Simulation summary

Formula  Symmetry  System  Theory  Remark  Result  observed
hexagonal CoCu2In2Ni  P-6m2  -  PET-OMat-S (machine-learned potential)  -  incompressibility 118 GPa  -
tetragonal As2Ni2Rb  I4/mmm  -  SevenNet-0 (machine-learned potential)  doubtful: it relaxed to a cell whose proportions differ from the given one's by over 8%; without LO-TO splitting  top zone-centre optical mode 250 cm^-1  -
monoclinic GaLiO4Si  C2/m  -  PBEsol  without LO-TO splitting  top zone-centre optical mode 969 cm^-1  -
rhombohedral GeRu4Si3  R3  +3% equibiaxial strain in (0001), other strain components zero  PBEsol  -  strain-induced change in total energy 35.86 meV per atom; average in-plane normal stress (+ tensile, − compressive) 13.53 GPa  -
WC-type niobium nitride  P-6m2  (0001) biaxial strain, ε = +1%  PBE  -  electronic density of states near the Fermi level (within about 0.2 eV) 0.121 states/eV per atom; strain-induced change in total energy 4.498 meV per atom; average in-plane normal stress (+ tensile, − compressive) 7.033 GPa  -
half-Heusler AsCoTi  -  +3% shear deformation between [001] and [110]  r2SCAN  -  strain-induced change in total energy 4.160 meV per atom; shear component of the stress tensor 3.071 GPa  -
tetragonal HfN2Nb  P4/mmm  -  PBE  -  formation energy -1.3 eV per atom  -
rhombohedral CoPtSi4  R-3m  -  PET-OMat-S (machine-learned potential)  -  lowest q = 0 optical phonon frequency ν_opt (minus sign if imaginary) 32.84 cm^-1  -
monoclinic GeIn2Mg3O8  Cm  -  PBEsol  -  atomic volume 12 A^3/atom  -
B2 TaW  -  -  PBEsol  -  C44 71.33 GPa; Poisson's ratio ν_H in the Hill approximation 0.363; aggregate compressional wave velocity V_P 4.504 km s⁻¹; transverse sound velocity v_t of the polycrystalline aggregate 2.087 km s⁻¹; Debye temperature from elastic constants 274.8 K  -
trigonal AlInP2  P3m1  (0001) biaxial strain, ε = +1%  HSE06@PBE  -  calculated smallest valence-to-conduction band gap at the same k-point 1.947 eV  Al0.5In0.5P (alloy, F-43m): smallest direct gap = 2.61 eV (film, 6e+17 carriers per cm³, p-type cladding layer in laser structure, photoreflectance)
AgCuBr2  P3m1  +0.5% biaxial strain in the (0001) plane  PBE  -  calculated energy gap 0.4 eV  -